r2SCAN+rVV10//rev-vdW-DF2 gives the reaction CH3C(CH)C(CH2)CH3* + O* → CH3C(C)C(CH2)CH3* + OH* on the Ru(10-15) surface (remark: the same calculation in rev-vdW-DF2 missed its lab check) an activation barrier from the separately adsorbed reactants of 1.19 eV.